[rev-vdW-DF2] CH2CO on Rh(111): shortest C–Rh bond length between adsorbate and surface = 2.04 angstrom, shortest O–Rh bond length between adsorbate and surface = 2.08 angstrom, d(C–H) in the adsorbate = 1.10 angstrom, internal C-C bond length of the adsorbate = 1.44 angstrom, d(C–O) in the adsorbate = 1.29 angstrom